{"formula": "α-cristobalite SiO₂(101) slab bearing 4.9 single silanols (≡Si-OH) per square nanometer of surface", "case": "loss peak (mostly the antisymmetric C-H stretch of CH3 bonded to C) in the infrared difference spectrum (after less before, reacting groups only, field normal to the surface, 20 cm-1 line width) of the step O-Ru(EtCp)* + N2H4 → O-Ru(NHNH2)* + EtCpH (earlier: Ru(EtCp)(dmpd) binds at O-H and loses dmpd as Hdmpd; dmpd = 2,4-dimethylpentadienyl), 1.6 nm² cell", "xc": "r2SCAN+rVV10", "remark": "such values missed their lab check in r2SCAN+rVV10; the product may have lower forms", "harmonic frequency ω [1/cm]": 3094}